{"compound": "SiF* + H* → HF* + Si* on Ir(211)", "method": "harmonic transition-state theory on RPBE//rev-vdW-DF2", "log10 of the forward reaction rate per site in s⁻¹ at unit coverages and 200 °C": -9.4, "log10 of the forward reaction rate per site in s⁻¹ at unit coverages and 300 °C": -5.3, "log10 of the forward reaction rate per site in s⁻¹ at unit coverages and 400 °C": -2.5, "log10 of the reverse rate coefficient in s⁻¹ per surface site at 300 °C, for unit coverages of the reacting species": 11.1}
{"compound": "the reaction Mo(OH)* + H* → Mo* + H2O* on Mo/N-terminated β-Mo2N(001)", "method": "harmonic transition-state theory on optB88-vdW//rev-vdW-DF2", "remark": "the same calculation in rev-vdW-DF2 missed its lab check on barriers; the saddle is only one stage's, and another may be higher; a much lower path may exist; DFT didn't follow the whole path", "log10 of the forward reaction rate per site in s⁻¹ at unit coverages and 200 °C": -10.2, "log10 of the forward reaction rate per site in s⁻¹ at unit coverages and 300 °C": -6.4, "log10 of the forward reaction rate per site in s⁻¹ at unit coverages and 400 °C": -3.7, "log10 of the reverse rate coefficient in s⁻¹ per surface site at 300 °C, for unit coverages of the reacting species": 6.8}
{"compound": "the reaction SiFI3* → SiFI2* + I* on Si-terminated NbSi2(10-12)", "method": "harmonic transition-state theory on RPBE//rev-vdW-DF2", "remark": "the reactant is unbound in this method, so this means little", "log₁₀ of the forward rate constant kf (s⁻¹) at 200 °C": 12.9, "log₁₀ of the forward rate constant kf (s⁻¹) at 300 °C": 12.9, "log₁₀ of the forward rate constant kf (s⁻¹) at 400 °C": 12.9}
{"compound": "CH3CH(CH2)CH3 ligand loss from adsorbed Al(CH3CH(CH2)CH3)(acac) giving surface-bound Al(acac) and CH3CH(CH2)CH3 species on RhAl(110) (Al/Rh-terminated)", "system": "acac: acetylacetonate", "method": "harmonic transition-state theory on rev-vdW-DF2", "remark": "this method missed its lab check on barriers", "log₁₀ of the forward rate constant kf (s⁻¹) at 200 °C": 4.3, "log₁₀ of the forward rate constant kf (s⁻¹) at 300 °C": 6.2, "log₁₀ of the forward rate constant kf (s⁻¹) at 400 °C": 7.5, "log10 of the reverse rate coefficient in s⁻¹ per surface site at 300 °C, for unit coverages of the reacting species": 6.2}
{"compound": "the reaction Mo(cyclo[C(CHCH3)CHCHCHCHCH])(PhEt)* → Mo(PhEt)* + cyclo[C(CHCH3)CHCHCHCHCH]* on Mo(110)", "system": "PhEt: ethylbenzene", "method": "harmonic transition-state theory on optB88-vdW//rev-vdW-DF2", "remark": "the same calculation in rev-vdW-DF2 missed its lab check on barriers; the barrier may be far too high, as the path may not begin at the reactant's lowest pose", "log₁₀ of the forward rate constant kf (s⁻¹) at 200 °C": 6.9, "log₁₀ of the forward rate constant kf (s⁻¹) at 300 °C": 8.1, "log₁₀ of the forward rate constant kf (s⁻¹) at 400 °C": 8.9, "log10 of the reverse rate coefficient in s⁻¹ per surface site at 300 °C, for unit coverages of the reacting species": 3.1}
{"compound": "loss of one H atom from adsorbed CH3C to the Rh(111) surface, leaving CH2C* and H*", "method": "harmonic transition-state theory on optB88-vdW//rev-vdW-DF2", "remark": "the same calculation in rev-vdW-DF2 missed its lab check on barriers", "log₁₀ of the forward rate constant kf (s⁻¹) at 200 °C": 3.5, "log₁₀ of the forward rate constant kf (s⁻¹) at 300 °C": 5.1, "log₁₀ of the forward rate constant kf (s⁻¹) at 400 °C": 6.2, "log10 of the reverse rate coefficient in s⁻¹ per surface site at 300 °C, for unit coverages of the reacting species": 7.3}
{"compound": "MoF6* + SiI3* → MoF5* + SiFI3* on tetragonal MoSi2(112) (Si termination)", "method": "harmonic transition-state theory on rev-vdW-DF2", "remark": "this method missed its lab check on barriers; only an estimate, as no saddle converged; further bonds break past the saddle", "log10 of the forward reaction rate per site in s⁻¹ at unit coverages and 200 °C": -1.4, "log10 of the forward reaction rate per site in s⁻¹ at unit coverages and 300 °C": 1.0, "log10 of the forward reaction rate per site in s⁻¹ at unit coverages and 400 °C": 2.7}
{"compound": "*SiHCl → *SiCl + *H on the Co/Si-terminated CoSi(100) facet", "method": "harmonic transition-state theory on rev-vdW-DF2", "remark": "this method missed its lab check on barriers", "log₁₀ of the forward rate constant kf (s⁻¹) at 200 °C": 10.9, "log₁₀ of the forward rate constant kf (s⁻¹) at 300 °C": 11.3, "log₁₀ of the forward rate constant kf (s⁻¹) at 400 °C": 11.6, "log10 of the reverse rate coefficient in s⁻¹ per surface site at 300 °C, for unit coverages of the reacting species": 11.5}
{"compound": "the reaction Al(CH3)F* → Al(CH3)* + F* on Al/Co-terminated CoAl(110)", "method": "harmonic transition-state theory on r2SCAN+rVV10//rev-vdW-DF2", "remark": "the same calculation in rev-vdW-DF2 missed its lab check on barriers; the slab's lower magnetic state isn't used", "log₁₀ of the forward rate constant kf (s⁻¹) at 200 °C": 7.5, "log₁₀ of the forward rate constant kf (s⁻¹) at 300 °C": 8.4, "log₁₀ of the forward rate constant kf (s⁻¹) at 400 °C": 9.1, "log10 of the reverse rate coefficient in s⁻¹ per surface site at 300 °C, for unit coverages of the reacting species": 11.5}
{"compound": "surface reaction cyclo[C(CH2CH2)CH(O)CHCHCHCH](ads) → cyclo[C(CHCH2)CH(O)CHCHCHCH](ads) + H(ads) on Ru(10-15)", "method": "harmonic transition-state theory on r2SCAN+rVV10//rev-vdW-DF2", "remark": "the same calculation in rev-vdW-DF2 missed its lab check on barriers", "log₁₀ of the forward rate constant kf (s⁻¹) at 200 °C": 11.1, "log₁₀ of the forward rate constant kf (s⁻¹) at 300 °C": 11.4, "log₁₀ of the forward rate constant kf (s⁻¹) at 400 °C": 11.7, "log10 of the reverse rate coefficient in s⁻¹ per surface site at 300 °C, for unit coverages of the reacting species": 4.2}
{"compound": "splitting of chemisorbed or physisorbed CHCHCHCHCCHCHCH into CHCHCHCHC* + CHCHCH* on aluminum-terminated θ-CuAl2(001)", "method": "harmonic transition-state theory on rev-vdW-DF2", "remark": "this method missed its lab check on barriers; the surface itself rearranges", "log₁₀ of the forward rate constant kf (s⁻¹) at 200 °C": 0.9, "log₁₀ of the forward rate constant kf (s⁻¹) at 300 °C": 2.9, "log₁₀ of the forward rate constant kf (s⁻¹) at 400 °C": 4.4, "log10 of the reverse rate coefficient in s⁻¹ per surface site at 300 °C, for unit coverages of the reacting species": 1.8}
{"compound": "conversion of SiH4* + F* to SiH3* + HF* on the Si termination of C49-TiSi2(021) (cell axes a < c < b)", "method": "harmonic transition-state theory on optB88-vdW//rev-vdW-DF2", "remark": "the same calculation in rev-vdW-DF2 missed its lab check on barriers; a lower path, on which other bonds change too, may exist", "log10 of the forward reaction rate per site in s⁻¹ at unit coverages and 200 °C": -1.5, "log10 of the forward reaction rate per site in s⁻¹ at unit coverages and 300 °C": 1.1, "log10 of the forward reaction rate per site in s⁻¹ at unit coverages and 400 °C": 2.9, "log10 of the reverse rate coefficient in s⁻¹ per surface site at 300 °C, for unit coverages of the reacting species": 4.7}
{"compound": "dissociation of SiH2OC(CH3)(CHC(CH3)(O))* into SiHOC(CH3)(CHC(CH3)(O))* and H* on Si-terminated IrSi(011) (lattice parameters b < a < c)", "method": "harmonic transition-state theory on r2SCAN+rVV10//rev-vdW-DF2", "remark": "the same calculation in rev-vdW-DF2 missed its lab check on barriers", "log₁₀ of the forward rate constant kf (s⁻¹) at 200 °C": 11.1, "log₁₀ of the forward rate constant kf (s⁻¹) at 300 °C": 11.5, "log₁₀ of the forward rate constant kf (s⁻¹) at 400 °C": 11.7, "log10 of the reverse rate coefficient in s⁻¹ per surface site at 300 °C, for unit coverages of the reacting species": 8.4}
{"compound": "loss of one O atom from adsorbed HCHO to the Cu(111) surface, leaving CH2* and O*", "method": "harmonic transition-state theory on RPBE//rev-vdW-DF2", "remark": "the reactant is unbound in this method, so this means little", "log₁₀ of the forward rate constant kf (s⁻¹) at 200 °C": -1.4, "log₁₀ of the forward rate constant kf (s⁻¹) at 300 °C": 1.0, "log₁₀ of the forward rate constant kf (s⁻¹) at 400 °C": 2.8}
{"compound": "the reaction cyclo[CCHCHCHCH]* → cyclo[CCCHCHCH]* + H* on Si-terminated ZrSi2(021) (axes c < a < b)", "method": "harmonic transition-state theory on r2SCAN+rVV10//rev-vdW-DF2", "remark": "the same calculation in rev-vdW-DF2 missed its lab check on barriers", "log₁₀ of the forward rate constant kf (s⁻¹) at 200 °C": 6.4, "log₁₀ of the forward rate constant kf (s⁻¹) at 300 °C": 7.7, "log₁₀ of the forward rate constant kf (s⁻¹) at 400 °C": 8.5, "log10 of the reverse rate coefficient in s⁻¹ per surface site at 300 °C, for unit coverages of the reacting species": 2.5}
{"compound": "*CH3O → *HCHO + *H on the Al/Ir-terminated IrAl(110) facet", "method": "harmonic transition-state theory on rev-vdW-DF2", "remark": "this method missed its lab check on barriers", "log₁₀ of the forward rate constant kf (s⁻¹) at 200 °C": 3.6, "log₁₀ of the forward rate constant kf (s⁻¹) at 300 °C": 5.1, "log₁₀ of the forward rate constant kf (s⁻¹) at 400 °C": 6.2, "log10 of the reverse rate coefficient in s⁻¹ per surface site at 300 °C, for unit coverages of the reacting species": 4.7}
{"compound": "dissociation of adsorbed BCl into adsorbed B and Cl on Ni(111)", "method": "harmonic transition-state theory on RPBE//rev-vdW-DF2", "log₁₀ of the forward rate constant kf (s⁻¹) at 200 °C": -3.8, "log₁₀ of the forward rate constant kf (s⁻¹) at 300 °C": -1.0, "log₁₀ of the forward rate constant kf (s⁻¹) at 400 °C": 1.0, "log10 of the reverse rate coefficient in s⁻¹ per surface site at 300 °C, for unit coverages of the reacting species": 6.9}
{"compound": "the reaction Al(CH3)2* + TiF4* → Al(CH3)2F* + TiF3* on Al-terminated Al3Ti(110)", "method": "harmonic transition-state theory on r2SCAN+rVV10//rev-vdW-DF2", "remark": "the same calculation in rev-vdW-DF2 missed its lab check on barriers; the saddle has no imaginary mode on a rigid slab", "log10 of the forward reaction rate per site in s⁻¹ at unit coverages and 200 °C": 5.4, "log10 of the forward reaction rate per site in s⁻¹ at unit coverages and 300 °C": 6.7, "log10 of the forward reaction rate per site in s⁻¹ at unit coverages and 400 °C": 7.6}
{"compound": "*CH2OH → *HCHO + *H on the Al/Ni-terminated NiAl(110) facet", "method": "harmonic transition-state theory on r2SCAN+rVV10//rev-vdW-DF2", "remark": "the same calculation in rev-vdW-DF2 missed its lab check on barriers", "log₁₀ of the forward rate constant kf (s⁻¹) at 200 °C": 8.9, "log₁₀ of the forward rate constant kf (s⁻¹) at 300 °C": 9.6, "log₁₀ of the forward rate constant kf (s⁻¹) at 400 °C": 10.1, "log10 of the reverse rate coefficient in s⁻¹ per surface site at 300 °C, for unit coverages of the reacting species": 4.2}
{"compound": "the reaction Ti(N(CH3)2)3(NH2)(Cp)* → Ti(N(CH3)2)3Cp(NH)* + H* on N/Ti-terminated TiN(100)", "method": "harmonic transition-state theory on rev-vdW-DF2", "remark": "this method missed its lab check on barriers", "log₁₀ of the forward rate constant kf (s⁻¹) at 200 °C": 2.6, "log₁₀ of the forward rate constant kf (s⁻¹) at 300 °C": 4.3, "log₁₀ of the forward rate constant kf (s⁻¹) at 400 °C": 5.6, "log10 of the reverse rate coefficient in s⁻¹ per surface site at 300 °C, for unit coverages of the reacting species": 7.7}
{"compound": "the reaction SiCl3* → SiCl2* + Cl* on Ni/Si-terminated NiSi(010) (axes b < a < c)", "method": "harmonic transition-state theory on r2SCAN+rVV10//rev-vdW-DF2", "remark": "the same calculation in rev-vdW-DF2 missed its lab check on barriers", "log₁₀ of the forward rate constant kf (s⁻¹) at 200 °C": 10.9, "log₁₀ of the forward rate constant kf (s⁻¹) at 300 °C": 11.1, "log₁₀ of the forward rate constant kf (s⁻¹) at 400 °C": 11.2, "log10 of the reverse rate coefficient in s⁻¹ per surface site at 300 °C, for unit coverages of the reacting species": 3.4}
{"compound": "reaction TaH3(cyclo[CCHCHCHCH])(Cp)* → TaH3(Cp)* + cyclo[CCHCHCHCH]* on Si-terminated TaSi2(10-12)", "method": "harmonic transition-state theory on r2SCAN+rVV10//rev-vdW-DF2", "remark": "the same calculation in rev-vdW-DF2 missed its lab check on barriers; the barrier may be too low, as DFT didn't follow the whole path", "log₁₀ of the forward rate constant kf (s⁻¹) at 200 °C": 6.8, "log₁₀ of the forward rate constant kf (s⁻¹) at 300 °C": 7.9, "log₁₀ of the forward rate constant kf (s⁻¹) at 400 °C": 8.7}